First-principles data

HSEsol run on Mg3BePo4 (space group P-43m) finished: volume = 32.9 Å³/atom
HSE06 run on Cl3 Cr1 Rb1 (space group I4/mcm, tetragonal) finished: band gap by HSE06 = 1.79 eV